DFT results

* Cs2KNiBr6 (P-3m1): r2SCAN+U+rVV10 states at the Fermi level 0.22 per eV per atom